We ran r²SCAN+rVV10 on an isolated Ni adatom on strained Ag(111) (in-plane ε_xx = ε_yy = −1.5%) and found that its shortest distance to an Ag atom at the transition state of the lowest-barrier hop is 2.48 angstrom, its adatom z coordinate at the saddle point of the easiest hop, with the clean surface's topmost atom at z = 0 is 1.86 angstrom, its QTAIM (Bader) charge at the saddle point of the lowest-barrier hop is 0.13 e and its adatom spin moment magnitude (Hirshfeld) at the lowest-barrier hopping saddle point is 1.10 μ_B.